Calculated properties

According to PET-OMAD-S (machine-learned potential), a (100)-oriented surface of rutile VO₂ in P4₂/mnm, #136 (d_slab = 11.4 Å) has an E_surf of 0.71 J/m².
At the DFT (PBE) level, a (112̄0)-oriented surface of trigonal SrMg₂N₂ in P3̄m1, #164 (d_slab = 5.5 Å) shows an E_surf of 1.39 J/m².
At the r2SCAN meta-GGA level, a (112̄0)-oriented surface of trigonal HgCd₂ZnO₄ in P3m1, #156 (d_slab = 5.2 Å) (remark: doubtful: it includes the strain energy of another functional's geometry) shows an E_surf of 0.68 J/m².
At the r2SCAN meta-GGA level, a (110)-oriented surface of Heusler Ni₂MgSn (d_slab = 10.8 Å) shows an E_surf of 1.11 J/m².